Computed values

With HISS, we obtain for YNi4Ga2Al [R-3m] a calculated band gap of 0.00 eV.

With PBEsol+DMFT, we obtain for CrHf4N4 [No. 87] a calculated band gap of 0.00 eV.

Calculations on PtCo2 [No. 63] (parallel spins) with HSE06 yield a calculated band gap of 0.00 eV.

Calculations on PbGe2Cl6 [No. 12] (-3% [100] uniaxial strain, lateral dimensions fixed) with r²SCAN yield a calculated band gap of 3.14 eV.

Calculations on RhSrO3 [No. 194] with HSE06 yield a calculated band gap of 0.00 eV.

With PBEsol+D3(BJ), we obtain for indium oxide [No. 12] (at a pressure of 5 GPa) a calculated band gap of 0.67 eV. Experimentally, In2O3 (Ia-3) at ambient pressure has a band gap of 2.6 eV.

Calculations on InFe7N2 [No. 225] (+0.75% (001) biaxial strain) with HSE06 yield a calculated band gap of 0.00 eV.

With HSE06, we obtain for Ge2Bi2Te5 [No. 1] (P1 atomic arrangement with 56% mixed pairs) a calculated band gap of 0.61 eV.